{"compound": "LiPbGaF6", "space_group": "P-31c", "method": "PBE0", "ΔH_f [eV per atom]": -2.78}
{"compound": "barium strontium chloride Ba3Sr2Cl9", "space_group": "P21/m", "system": "spin-paired calculation", "method": "r²SCAN+rVV10", "ΔH_f [eV per atom]": -2.84}
{"compound": "MnFeCl4", "space_group": "R-3m", "method": "r²SCAN+U+rVV10", "ΔH_f [eV per atom]": -1.42}
{"compound": "intermetallic TaVOs2", "space_group": "Fm-3m", "method": "DFT-PBE", "ΔH_f [eV per atom]": -0.19}
{"compound": "Sr4Mn3O8Cl2", "space_group": "I4/mmm", "method": "DFT (r2SCAN)", "ΔH_f [eV per atom]": -2.67}
{"compound": "barium magnesium phosphide BaMg5P4", "space_group": "P2/c", "method": "r²SCAN+rVV10", "ΔH_f [eV per atom]": -0.90}
{"compound": "copper manganese fluoride Cu2Mn3F10", "space_group": "P-1", "method": "r²SCAN+U", "ΔH_f [eV per atom]": -2.47}
{"compound": "Re3S2I3Br2", "space_group": "P-1", "method": "DFT-PBE", "ΔH_f [eV per atom]": -0.41}
{"compound": "sodium silver bromide Na2AgBr3", "space_group": "P4/nmm", "method": "optB86b-vdW", "ΔH_f [eV per atom]": -1.15}
{"compound": "La3SbO3F3", "space_group": "R3m", "method": "r²SCAN+rVV10", "ΔH_f [eV per atom]": -3.74}
{"compound": "nickel indium selenide Ni3In2Se2", "space_group": "R-3m", "method": "DFT-PBE", "ΔH_f [eV per atom]": -0.32}
{"compound": "intermetallic YRhBi", "space_group": "P-62m", "method": "DFT (r2SCAN)", "ΔH_f [eV per atom]": -0.83}
{"compound": "lanthanum chromate(V)", "space_group": "P21/c", "method": "r²SCAN+U", "ΔH_f [eV per atom]": -2.79}
{"compound": "ordered KSr0.5Ca0.5Bi", "space_group": "P-4m2", "method": "DFT-PBE", "ΔH_f [eV per atom]": -0.69}
{"compound": "rubidium mercury fluoride Rb2Hg3F9", "space_group": "Cmmm", "method": "DFT (r2SCAN)", "ΔH_f [eV per atom]": -1.94}
{"compound": "intermetallic ThPaBi", "space_group": "I4/mmm", "method": "r²SCAN+rVV10", "ΔH_f [eV per atom]": -0.35}
{"compound": "A15 Ti3Sb", "method": "DFT (r2SCAN)", "ΔH_f [eV per atom]": -0.44}
{"compound": "AuAsTe", "space_group": "Pca21", "method": "optB88-vdW", "ΔH_f [eV per atom]": -0.01}
{"compound": "ThVO4F", "space_group": "Cmce", "method": "DFT (r2SCAN)", "ΔH_f [eV per atom]": -3.44}
{"compound": "U3PN4", "space_group": "R-3m", "method": "DFT (r2SCAN)", "ΔH_f [eV per atom]": -1.60}
{"compound": "mercury zinc iron sulfide HgZn2FeS4", "space_group": "P-4m2", "method": "DFT (r2SCAN)", "ΔH_f [eV per atom]": -0.64}
{"compound": "Tl2TiCl5", "space_group": "Cmmm", "method": "DFT (r2SCAN)", "ΔH_f [eV per atom]": -1.48}
{"compound": "intermetallic Y2Zn2In", "space_group": "P4/mbm", "method": "DFT (r2SCAN)", "ΔH_f [eV per atom]": -0.52}
{"compound": "Ba2NiPoO6", "space_group": "Fm-3m", "method": "PBE0", "ΔH_f [eV per atom]": -1.81}